Simulation summary

We ran LAK on r2SCAN geometries on an O atom (bonded to 1 In, 1 Ga and 1 Zn at 1.83 to 2.15 Å) in InGaZnO$_{4}$ in a low-density amorphous state at 4.75 g/cm³ (defect-free, quenched sample 3) (remark: such values missed their lab check; a learned potential made the glass) and found that its quadrupole coupling C_Q of ¹⁷O is 3.81 MHz.

We ran LAK on r2SCAN geometries on an O atom (bonded to 3 Ga and 1 Zn at 1.88 to 2.21 Å) in a-InGaZnO (In:Ga:Zn = 1:3:2) (defect-free, quenched sample 7) (remark: such values missed their lab check; a learned potential made the glass) and found that its quadrupole coupling C_Q of ¹⁷O is -2.32 MHz.

We ran DFT-r2SCAN on an O atom (bonded to 2 In and 2 Zn; 3.95 Å from the defect) at interstitial H (charge +1; as a hydroxyl; nearest metals In at 2.6 Å, In at 2.7 Å, Ga at 2.9 Å, In at 3.0 Å and Ga at 3.1 Å) in amorphous In-Ga-Zn oxide (In:Ga:Zn = 3:1:2) (remark: such values missed their lab check; a learned potential made the glass) and found that its quadrupole coupling C_Q of ¹⁷O is -2.84 MHz and its field-gradient asymmetry η is 0.60.

When an O atom (bonded to 1 In and 2 Ga; 3.28 Å from the defect) at an O vacancy (charge +2; the missing O was bonded to 1 In, 2 Ga and 1 Zn; nearest metals Ga at 1.9 Å, Ga at 2.2 Å, Zn at 2.3 Å, In at 2.7 Å and Ga at 3.0 Å) in amorphous In-Ga-Zn oxide (In:Ga:Zn = 2:3:1) is calculated with DFT-r2SCAN (remark: such values missed their lab check; a learned potential made the glass), the quadrupole coupling C_Q of ¹⁷O is 5.80 MHz and the field-gradient asymmetry η is 0.74.

We ran DFT-r2SCAN on an O atom (bonded to 2 In and 2 Zn at 1.91 to 2.32 Å) in a-InGaZnO (In:Ga:Zn = 1:1:2) (defect-free, quenched sample 4) (remark: such values missed their lab check; a learned potential made the glass) and found that its quadrupole coupling C_Q of ¹⁷O is -2.49 MHz and its field-gradient asymmetry η is 0.70.

We ran DFT-r2SCAN on an O atom (bonded to 2 In and 2 Zn; 2.62 Å from the defect) at an O vacancy holding one H (charge +1; as H on metal; the missing O was bonded to 1 In, 1 Ga and 2 Zn; nearest metals In at 1.9 Å, Zn at 2.0 Å, Zn at 2.1 Å, Ga at 2.2 Å and Ga at 3.6 Å) in a-InGaZnO (In:Ga:Zn = 2:1:1) (remark: such values missed their lab check; a learned potential made the glass) and found that its quadrupole coupling C_Q of ¹⁷O is -2.38 MHz and its field-gradient asymmetry η is 0.60.

When an O atom (bonded to 2 In and 2 Ga; 3.69 Å from the defect) at an O vacancy (charge 0; the missing O was bonded to 3 In and 1 Zn; nearest metals In at 1.7 Å, In at 2.1 Å, Zn at 2.3 Å, In at 2.4 Å and Zn at 3.3 Å) in a-InGaZnO (In:Ga:Zn = 4:1:1) is calculated with LAK on r2SCAN geometries (remark: such values missed their lab check; a learned potential made the glass; it may ionize in a larger cell), the quadrupole coupling C_Q of ¹⁷O is 3.67 MHz.

We ran r2SCAN with semicore states on an O atom (bonded to 2 Ga and 1 Zn at 1.85 to 2.02 Å) in amorphous In-Ga-Zn oxide (In:Ga:Zn = 2:2:1) (defect-free, quenched sample 4) (remark: such values missed their lab check; a learned potential made the glass) and found that its quadrupole coupling C_Q of ¹⁷O is 4.08 MHz.

When an O atom (bonded to 5 In; to 4 In without the defect; 3.71 Å from the defect) at an O vacancy holding one H (charge +1; as H on metal; the missing O was bonded to 4 In; nearest metals In at 2.0 Å, In at 2.5 Å, In at 2.6 Å, In at 3.0 Å and In at 3.7 Å) in amorphous In2O3 is calculated with LAK on r2SCAN geometries (remark: such values missed their lab check; a learned potential made the glass; the sign means little, as η is near 1), the quadrupole coupling C_Q of ¹⁷O is 1.77 MHz.

We ran HSE06 on r2SCAN geometries on an O atom (bonded to 2 In and 1 Ga; 2.61 Å from the defect) at interstitial H (charge -1; as H on metal; nearest metals In at 1.8 Å, In at 1.9 Å, Ga at 3.1 Å, In at 3.2 Å and In at 3.4 Å) in amorphous In-Ga oxide (In:Ga = 3:1) (remark: such values missed their lab check; a learned potential made the glass; usually not the lowest form at this charge; includes a lasting rearrangement of the glass) and found that its quadrupole coupling C_Q of ¹⁷O is 3.70 MHz.